Simulation summary

| formula | symmetry | theory | result |
|---|---|---|---|
| Al2TiVO6 | R-3 | DFT-r2SCAN | E_form -3.10 eV per atom |
| ordered K1.5Na1.5AuS2 | R32 | DFT-HSE06 | magnetic moment per atom 0.00 μB/atom |